When Te replacing Se (site 8 of 8) in MoW₂TaSe₈ (Cm, monoclinic) (12.5% Te) is calculated with r2SCAN+D3(BJ)-ATM, the D(E) averaged from about 0.4 eV below to about 0.4 eV above E_F is 0.240 states/eV per atom.